Calculated properties

HSE06 hybrid DFT run on yttrium scandium aluminum oxide (Y2ScAlO6) in #12 finished: Sc–neighbour distance averaged over the 6 closest atoms = 2.070 Å, Al–neighbour distance averaged over the 6 closest atoms = 1.911 Å